1. α-Al2O3 in R-3c, Si on Al's site next to interstitial O, in its lowest form at each charge: HSE (remark: not checked against measurements) ΔE^f (q = +1, E<sub>F</sub> = E<sub>v</sub>, hydrostatic, ΔV/V<sub>0</sub> = -1.5%) 188 meV, ΔE^f (q = +1, E<sub>F</sub> = E<sub>v</sub>, hydrostatic, ΔV/V<sub>0</sub> = +1.5%) -182 meV, E<sub>form</sub>(ε<sub>biax</sub> = -2%) − E<sub>form</sub>(ε<sub>biax</sub> = 0), (001) plane, q = +1, E<sub>F</sub> = E<sub>V</sub> 569 meV, E<sub>form</sub>(ε<sub>biax</sub> = +2%) − E<sub>form</sub>(ε<sub>biax</sub> = 0), (001) plane, q = +1, E<sub>F</sub> = E<sub>V</sub> -312 meV, formation energy at -1% strain under [100] uniaxial stress relative to the unstrained crystal, charge state +1, energetically most favourable orientation, Fermi level at the valence band maximum 33 meV, formation energy at +1% strain under [100] uniaxial stress relative to the unstrained crystal, charge state +1, energetically most favourable orientation, Fermi level at the valence band maximum -133 meV
2. B2 RuAl, chromium dopant on an aluminum site: GGA-PBEsol (remark: not checked against measurements) ΔE<sub>f</sub> at a hydrostatic volume change ΔV/V<sub>0</sub> = -1.5% -33 meV, ΔE<sub>f</sub> at a hydrostatic volume change ΔV/V<sub>0</sub> = +1.5% 34 meV, strain-induced change in formation energy, (001) biaxial strain of -2% -45 meV, strain-induced change in formation energy, (001) biaxial strain of +2% 54 meV, change in defect formation energy at -1% strain under uniaxial stress along [100] -8 meV, change in defect formation energy at +1% strain under uniaxial stress along [100] 8 meV
3. wurtzite AlN in P6<sub>3</sub>mc, #186, nitrogen interstitial, energetically preferred configuration in each charge state: HSE (remark: not checked against measurements) formation energy relative to the unstrained crystal at -1.5% hydrostatic volume strain, defect charge 0 220 meV, formation energy relative to the unstrained crystal at +1.5% hydrostatic volume strain, defect charge 0 -214 meV, formation enthalpy change of the defect in charge state 0 with -2% equibiaxial strain in the (001) plane 312 meV, formation enthalpy change of the defect in charge state 0 with +2% equibiaxial strain in the (001) plane -535 meV, formation enthalpy change of the defect in charge state 0 with uniaxial loading along [100] to -1% strain, preferred orientation 34 meV, formation enthalpy change of the defect in charge state 0 with uniaxial loading along [100] to +1% strain, preferred orientation -123 meV
4. monoclinic Ga<sub>2</sub>O<sub>3</sub>, nitrogen interstitial defect, energetically preferred configuration in each charge state: HSE (remark: not checked against measurements) ΔE^f (q = -1, E<sub>F</sub> = E<sub>v</sub>, hydrostatic, ΔV/V<sub>0</sub> = -1.5%) 156 meV, ΔE^f (q = -1, E<sub>F</sub> = E<sub>v</sub>, hydrostatic, ΔV/V<sub>0</sub> = +1.5%) -146 meV, E<sub>form</sub>(ε<sub>biax</sub> = -2%) − E<sub>form</sub>(ε<sub>biax</sub> = 0), (001) plane, q = -1, E<sub>F</sub> = E<sub>V</sub> 170 meV, E<sub>form</sub>(ε<sub>biax</sub> = +2%) − E<sub>form</sub>(ε<sub>biax</sub> = 0), (001) plane, q = -1, E<sub>F</sub> = E<sub>V</sub> -215 meV, formation energy relative to the unstrained crystal at -1% strain under [100] uniaxial stress, charge -1, Fermi energy at the valence band edge -7 meV, formation energy relative to the unstrained crystal at +1% strain under [100] uniaxial stress, charge -1, Fermi energy at the valence band edge 14 meV
5. α-Ge, pair made of an oxygen interstitial defect and a substitutional carbon impurity, energetically preferred configuration in each charge state: HSE formation energy relative to the unstrained crystal at -1.5% hydrostatic volume strain, defect charge 0 -105 meV, formation energy relative to the unstrained crystal at +1.5% hydrostatic volume strain, defect charge 0 100 meV, change in defect formation energy at -2% biaxial strain in the (001) plane, most favorable orientation, charge state 0 -214 meV, change in defect formation energy at +2% biaxial strain in the (001) plane, most favorable orientation, charge state 0 134 meV, formation enthalpy change of the defect in charge state 0 with uniaxial loading along [110] to -1% strain, preferred orientation -86 meV, formation enthalpy change of the defect in charge state 0 with uniaxial loading along [110] to +1% strain, preferred orientation -5 meV
6. InGaZnO<sub>4</sub> in P2/m, #10, tungsten dopant on a gallium site, ordered-cation model, ground-state structure for each q: HSE (remark: the supercell may bias an open shell's anisotropy; not checked against measurements) ΔE^f (q = +1, E<sub>F</sub> = E<sub>v</sub>, hydrostatic, ΔV/V<sub>0</sub> = -1.5%) 143 meV, E<sub>form</sub>(ε<sub>biax</sub> = -2%) − E<sub>form</sub>(ε<sub>biax</sub> = 0), (001) plane, q = +1, E<sub>F</sub> = E<sub>V</sub> -62 meV, formation energy relative to the unstrained crystal at -1% strain under [100] uniaxial stress, charge +1, Fermi energy at the valence band edge -10 meV, formation energy relative to the unstrained crystal at +1% strain under [100] uniaxial stress, charge +1, Fermi energy at the valence band edge 9 meV
7. rock-salt TiN in Fm-3m, #225, iron dopant on a titanium site: GGA-PBEsol (remark: not checked against measurements) ΔE<sub>f</sub> at a hydrostatic volume change ΔV/V<sub>0</sub> = -1.5% -18 meV, ΔE<sub>f</sub> at a hydrostatic volume change ΔV/V<sub>0</sub> = +1.5% 15 meV, strain-induced change in formation energy, (001) biaxial strain of -2% -62 meV, strain-induced change in formation energy, (001) biaxial strain of +2% 11 meV, change in defect formation energy at -1% strain under uniaxial stress along [100] -10 meV, change in defect formation energy at +1% strain under uniaxial stress along [100] 4 meV
8. B20 CoSi in P2<sub>1</sub>3, #198, nitrogen dopant on a silicon site: GGA-PBEsol (remark: not checked against measurements) ΔE<sub>f</sub> at a hydrostatic volume change ΔV/V<sub>0</sub> = -1.5% -3 meV, ΔE<sub>f</sub> at a hydrostatic volume change ΔV/V<sub>0</sub> = +1.5% -7 meV, strain-induced change in formation energy, (001) biaxial strain of -2% -65 meV, change in defect formation energy at -1% strain under uniaxial stress along [100] -8 meV, change in defect formation energy at +1% strain under uniaxial stress along [100] -7 meV
9. wurtzite ZnO in P63mc, N on O's site next to interstitial H, in its lowest form at each charge: HSE (remark: not checked against measurements) ΔE^f (q = +1, E<sub>F</sub> = E<sub>v</sub>, hydrostatic, ΔV/V<sub>0</sub> = -1.5%) 122 meV, ΔE^f (q = +1, E<sub>F</sub> = E<sub>v</sub>, hydrostatic, ΔV/V<sub>0</sub> = +1.5%) -125 meV, E<sub>form</sub>(ε<sub>biax</sub> = -2%) − E<sub>form</sub>(ε<sub>biax</sub> = 0), (001) plane, q = +1, E<sub>F</sub> = E<sub>V</sub> 182 meV, E<sub>form</sub>(ε<sub>biax</sub> = +2%) − E<sub>form</sub>(ε<sub>biax</sub> = 0), (001) plane, q = +1, E<sub>F</sub> = E<sub>V</sub> -234 meV, formation energy at -1% strain under [100] uniaxial stress relative to the unstrained crystal, charge state +1, energetically most favourable orientation, Fermi level at the valence band maximum 34 meV, formation energy at +1% strain under [100] uniaxial stress relative to the unstrained crystal, charge state +1, energetically most favourable orientation, Fermi level at the valence band maximum -26 meV
10. α-quartz SiO<sub>2</sub>, phosphorus dopant on a silicon site, energetically preferred configuration in each charge state: HSE (remark: not checked against measurements) ΔE^f (q = +1, E<sub>F</sub> = E<sub>v</sub>, hydrostatic, ΔV/V<sub>0</sub> = -1.5%) -40 meV, ΔE^f (q = +1, E<sub>F</sub> = E<sub>v</sub>, hydrostatic, ΔV/V<sub>0</sub> = +1.5%) 44 meV, E<sub>form</sub>(ε<sub>biax</sub> = -2%) − E<sub>form</sub>(ε<sub>biax</sub> = 0), (001) plane, q = +1, E<sub>F</sub> = E<sub>V</sub> -105 meV, E<sub>form</sub>(ε<sub>biax</sub> = +2%) − E<sub>form</sub>(ε<sub>biax</sub> = 0), (001) plane, q = +1, E<sub>F</sub> = E<sub>V</sub> 128 meV, formation energy at -1% strain under [100] uniaxial stress relative to the unstrained crystal, charge state +1, energetically most favourable orientation, Fermi level at the valence band maximum -31 meV, formation energy at +1% strain under [100] uniaxial stress relative to the unstrained crystal, charge state +1, energetically most favourable orientation, Fermi level at the valence band maximum 26 meV
11. diamond cubic Si, substitutional osmium impurity, energetically preferred configuration in each charge state: HSE formation energy relative to the unstrained crystal at -1.5% hydrostatic volume strain, defect charge 0 -16 meV, formation energy relative to the unstrained crystal at +1.5% hydrostatic volume strain, defect charge 0 16 meV, formation enthalpy change of the defect in charge state 0 with -2% equibiaxial strain in the (001) plane -38 meV, formation enthalpy change of the defect in charge state 0 with +2% equibiaxial strain in the (001) plane 20 meV, ΔE<sub>f</sub> (q = 0) at -1% strain under uniaxial stress along [110] -8 meV, ΔE<sub>f</sub> (q = 0) at +1% strain under uniaxial stress along [110] 5 meV
12. Mo in Im-3m, #229, substitutional ruthenium impurity: GGA-PBEsol (remark: a doubtful electronic state; this method missed its lab check) ΔE<sub>f</sub> at a hydrostatic volume change ΔV/V<sub>0</sub> = -1.5% -49 meV, ΔE<sub>f</sub> at a hydrostatic volume change ΔV/V<sub>0</sub> = +1.5% 47 meV, strain-induced change in formation energy, (110) biaxial strain of -2% -76 meV, strain-induced change in formation energy, (110) biaxial strain of +2% 62 meV, change in defect formation energy at -1% strain under uniaxial stress along [100] -18 meV, change in defect formation energy at +1% strain under uniaxial stress along [100] 13 meV
13. ordered Hf<sub>0.5</sub>Zr<sub>0.5</sub>O<sub>2</sub> in Pc, #7, pair made of an oxygen monovacancy and an aluminum dopant on a hafnium site, ordered alloy, ground-state structure in each charge state: HSE (remark: not checked against measurements) ΔE^f (q = -1, E<sub>F</sub> = E<sub>v</sub>, hydrostatic, ΔV/V<sub>0</sub> = -1.5%) -133 meV, ΔE^f (q = -1, E<sub>F</sub> = E<sub>v</sub>, hydrostatic, ΔV/V<sub>0</sub> = +1.5%) 111 meV, E<sub>form</sub>(ε<sub>biax</sub> = -2%) − E<sub>form</sub>(ε<sub>biax</sub> = 0), (001) plane, q = -1, E<sub>F</sub> = E<sub>V</sub> -253 meV, E<sub>form</sub>(ε<sub>biax</sub> = +2%) − E<sub>form</sub>(ε<sub>biax</sub> = 0), (001) plane, q = -1, E<sub>F</sub> = E<sub>V</sub> 51 meV, formation energy relative to the unstrained crystal at -1% strain under [100] uniaxial stress, charge -1, Fermi energy at the valence band edge -34 meV, formation energy relative to the unstrained crystal at +1% strain under [100] uniaxial stress, charge -1, Fermi energy at the valence band edge 14 meV
14. HfSiO<sub>4</sub> in I4<sub>1</sub>/amd, #141, pair made of a hydrogen interstitial defect and a boron dopant on a silicon site, energetically preferred configuration in each charge state: HSE (remark: not checked against measurements) formation energy relative to the unstrained crystal at -1.5% hydrostatic volume strain, defect charge 0 -60 meV, formation energy relative to the unstrained crystal at +1.5% hydrostatic volume strain, defect charge 0 46 meV, formation enthalpy change of the defect in charge state 0 with -2% equibiaxial strain in the (001) plane -45 meV, formation enthalpy change of the defect in charge state 0 with +2% equibiaxial strain in the (001) plane -21 meV, formation enthalpy change of the defect in charge state 0 with uniaxial loading along [100] to -1% strain, preferred orientation -45 meV, formation enthalpy change of the defect in charge state 0 with uniaxial loading along [100] to +1% strain, preferred orientation -40 meV
15. hcp Ru, substitutional cobalt impurity: GGA-PBEsol (remark: this method missed its lab check) ΔE<sub>f</sub> at a hydrostatic volume change ΔV/V<sub>0</sub> = -1.5% -98 meV, ΔE<sub>f</sub> at a hydrostatic volume change ΔV/V<sub>0</sub> = +1.5% 90 meV, strain-induced change in formation energy, (001) biaxial strain of -2% -207 meV, strain-induced change in formation energy, (001) biaxial strain of +2% 147 meV, change in defect formation energy at -1% strain under uniaxial stress along [100] -36 meV, change in defect formation energy at +1% strain under uniaxial stress along [100] 29 meV
16. rock-salt MgO, nitrogen dopant on an oxygen site, energetically preferred configuration in each charge state: HSE (remark: not checked against measurements) ΔE^f (q = -1, E<sub>F</sub> = E<sub>v</sub>, hydrostatic, ΔV/V<sub>0</sub> = -1.5%) 78 meV, ΔE^f (q = -1, E<sub>F</sub> = E<sub>v</sub>, hydrostatic, ΔV/V<sub>0</sub> = +1.5%) -77 meV, ΔE<sub>f</sub> at -2% biaxial strain in the (001) plane, lowest-energy defect orientation, q = -1, E<sub>F</sub> = E<sub>VBM</sub> 87 meV, ΔE<sub>f</sub> at +2% biaxial strain in the (001) plane, lowest-energy defect orientation, q = -1, E<sub>F</sub> = E<sub>VBM</sub> -172 meV, formation energy at -1% strain under [110] uniaxial stress relative to the unstrained crystal, charge state -1, energetically most favourable orientation, Fermi level at the valence band maximum 1 meV, formation energy at +1% strain under [110] uniaxial stress relative to the unstrained crystal, charge state -1, energetically most favourable orientation, Fermi level at the valence band maximum -79 meV